cubic ZnIn2 [Fm-3m], Ge-on-In substitution, 1 in 16; HSE06 hybrid DFT (remark: doubtful: it includes the strain energy of another functional's geometry); substitutional energy 0.54 eV